DFT results

Compound  Space group  System  Method  Remark  Result
hexagonal Sc<sub>2</sub>AsTe  P6<sub>3</sub>/mmc  -2% biaxial strain in the (0001) plane  r2SCAN meta-GGA  -  min. optical phonon freq. at Γ (imag. as negative) 82.66 cm^-1
orthorhombic Au<sub>5</sub>Fe  Cmmm  -  DFT (PBEsol)  -  density of states N(E) averaged over approximately E<sub>F</sub> ± 0.2 eV 0.856 states/eV per atom; spin polarization near E<sub>F</sub> -66.84 %; maximum site-projected spin moment 3.153 μB
cubic Hf<sub>3</sub>MgAs<sub>4</sub>  Pm-3m  -  HISS  -  Poisson's ratio from the Hill-averaged bulk and shear moduli 0.243; speed of sound (longitudinal, polycrystalline) 4.987 km/s; polycrystalline transverse sound velocity 2.907 km/s; Debye temperature Θ<sub>D</sub> from the average sound velocity 355.3 K
CsLi2BiBr6  R-3  -  r2SCAN meta-GGA  -  min. optical phonon freq. at Γ (imag. as negative) 30.48 cm^-1; orientationally averaged electronic relative permittivity ε<sub>r</sub>,∞ 3.030; long-wavelength refractive index n<sub>∞</sub> averaged over polarisation directions 1.741; optical birefringence (extraordinary minus ordinary) -0.189
orthorhombic PbSn<sub>3</sub>Rh<sub>2</sub>  Fmm2  at 6 GPa  DFT (PBEsol)  -  density of states N(E) averaged over approximately E<sub>F</sub> ± 0.2 eV 0.383 states/eV per atom
TaW2CN2  Cm  -  r2SCAN meta-GGA  -  volume per atom 10.4 A^3/atom
ZrTeS4  P2/m  +5.4% shear strain between [100] and [010]  rVV10  -  min. optical phonon freq. at Γ (imag. as negative) 38.59 cm^-1
monoclinic KAsF<sub>4</sub>  C2  +1.5% biaxial strain in the (001) plane, other dimensions held  r2SCAN+D3(BJ)-ATM  -  computed E<sub>g</sub> 5.26 eV
triclinic GaSnCsF<sub>6</sub>  P1  -2.4% uniaxial strain along [001]  PET-MAD-S 1.6+D3(BJ) (machine-learned potential)  doubtful: this method may have relaxed the cell to another structure than the given one  min. optical phonon freq. at Γ (imag. as negative) 37.22 cm^-1
tetragonal HgZnNi<sub>2</sub>Pt<sub>8</sub>  I4/mmm  -  DFT (PBEsol)  -  volume per atom 14.5 A^3/atom
Ba2TaSnO6  P4/mmm  +0.75% uniaxial strain along [110]  MACE-MPA-0 (machine-learned potential)  -  volume per atom 15.1 A^3/atom
tetragonal Si<sub>5</sub>C<sub>3</sub>  I-42m  -  HSE06 hybrid DFT  -  computed E<sub>g</sub> 0.92 eV